r2SCAN+rVV10 run on slab of Si(110) whose top-layer atoms are each capped with one H, etch step (*Si)(*SiH)Si(OH)2 + HF(g) → (*Si)SiF(OH)2 + *SiH2 (HF breaking the Si-Si chain bond; once the site has reacted with 1 H2O), computational cell spanning 1.25 nm² in the surface plane finished: Si-F distance at the transition state (a bond that the reaction forms) = 1.99 Å, Si-H distance at the transition state (a bond that the reaction forms) = 1.81 Å, F-H distance at the transition state (a bond that the reaction breaks) = 1.15 Å, Si-Si distance at the transition state (a bond that the reaction breaks) = 2.75 Å, lower bound on the transition state's imaginary frequency = 820 cm-1